First-principles data

reaction Ni(PF₃)₄* → Ni(PF₃)₃* + PF₃* on Ni/Si-terminated NiSi(111) precovered with 2.6 H per nm², 1.54 nm² surface supercell | harmonic transition-state theory on RPBE//rev-vdW-DF2 (remark: may be too fast, as any rise to the separated fragments isn't counted; the reactant is unbound in this method, so this means little) | 200 °C forward rate constant, log10(k/s⁻¹) -0.6 | 300 °C forward rate constant, log10(k/s⁻¹) 1.9 | 400 °C forward rate constant, log10(k/s⁻¹) 3.7
reaction chd* → cyclo[CH2CHCHCHCHCH]* + H* on Rh(111) precovered with 11.9 H per nm², 1.01 nm² cell, chd: 1,3-cyclohexadiene | harmonic transition-state theory on RPBE//rev-vdW-DF2 (remark: may be too fast, as any rise to the separated fragments isn't counted) | 200 °C forward rate constant, log10(k/s⁻¹) 7.3 | 300 °C forward rate constant, log10(k/s⁻¹) 8.2 | 400 °C forward rate constant, log10(k/s⁻¹) 8.9
reaction Ni(CH2CHCH2)(Cp)* → Ni(cyclo[CCHCHCHCH])(CH2CHCH2)* + H* on Si-terminated NiSi2(111) precovered with 2.6 N(CH3)2 per nm², 1.15 nm² surface supercell | harmonic transition-state theory on rev-vdW-DF2 (remark: this method missed its lab check on clean surfaces' barriers; may be too fast, as any rise to the separated fragments isn't counted) | 200 °C forward rate constant, log10(k/s⁻¹) 2.5 | 300 °C forward rate constant, log10(k/s⁻¹) 4.3 | 400 °C forward rate constant, log10(k/s⁻¹) 5.6 | log₁₀ of the reaction probability per gas-surface collision at 300 °C, without blocking by the layer -3.6
the reaction AlH(CH3)2* + CuCl* → AlH(CH3)2Cl* + Cu* on Al/Cu-terminated η2-CuAl(001) (axes b < c < a) | harmonic transition-state theory on r2SCAN+rVV10//rev-vdW-DF2 (remark: the same calculation in rev-vdW-DF2 missed its lab check on barriers) | log₁₀(k_1/s⁻¹), forward step, per site with θ = 1 for each adsorbed reactant, T = 200 °C 4.6 | log₁₀(k_1/s⁻¹), forward step, per site with θ = 1 for each adsorbed reactant, T = 300 °C 6.0 | log₁₀(k_1/s⁻¹), forward step, per site with θ = 1 for each adsorbed reactant, T = 400 °C 6.9 | log10 of the backward rate constant in site⁻¹ s⁻¹ at 300 °C and unit coverages 10.1